Within ωB97M-V/SMD//B3LYP-D4, the aqueous cleavage of the V-O bond of VO(OH)2-OVO(OH)2 (a cluster model of V2O5) by HF with H3O⁺ (3 further explicit waters, etchant at 1 mol/L, its parts already together, a path on which the metal first binds the new group) (remark: this method missed its lab check; no saddle was found, so a constrained structure stands in for it; a structure keeps a stray imaginary mode; includes the metal's uptake of water; the metal may hold too few waters; forms with a further bridge, which can be much lower, were left out) is found to have an electronic energy of the second transition state relative to the separated reactants (V-O breaks) of -51.6 kJ/mol.